Calculations on a (110)-oriented surface of monoclinic AsRuSe (P2₁/c, #14) (8.2 Å slab) with PBEsol yield a CBM depth below vacuum of 4.81 eV.

With HSEsol, we obtain for a (100)-oriented surface of triclinic vanadium(IV) oxide (VO₂) (P-1, #2) (4.6 Å slab) (remark: doubtful: this k-mesh is coarse for a metal) a CBM depth below vacuum of 3.86 eV.